Calculated properties

Within hybrid DFT (HSE06), Rb2Se5 [C2/m] (lattice fixed to that of K2Se5) is found to have an electron effective mass of 0.57 electron masses.
Y2Ga4ScAlN8 [Amm2] (ε = -3% along [001], all other strain components zero) was studied in hybrid DFT (HSE06), where its onset of strong absorption (10 per μm) equals 4.292 eV, its reflectance at 589 nm equals 16.57 %, its refractive index at 589 nm equals 2.373, its extinction coefficient at 589 nm equals 0.000, its refractive index at 193 nm equals 2.815 and its extinction coefficient at 193 nm equals 1.464.
PdSnF6 [R-3m] was studied in PET-MAD-S 1.6 (machine-learned potential) (remark: without LO-TO splitting), where its highest zone-center phonon equals 547 cm⁻¹.
Zr5As4 [P63/mcm] was studied in PET-MAD-S 1.6 (machine-learned potential), where its lowest optical phonon at the zone centre (negative if imaginary) equals 92.58 cm⁻¹.